We ran r2SCAN+rVV10 on RbLaSeS in R3m and found that its square root of the c-axis mean-square displacement (MSD) of S at 298 K is 0.107 Å and its rms thermal displacement of S atoms normal to the c axis at 298 K is 0.103 Å.
When ZnSbF7 in Imma is calculated with DFT-r2SCAN, the optical dielectric constant is 1.98, the ionic part of the relative permittivity is 3.20, the refr. index is 1.41, the n_max − n_min is 0.028, the sub-gap reflectivity R is 0.029 and the optical polarizability is 8.34 Å³ per formula unit.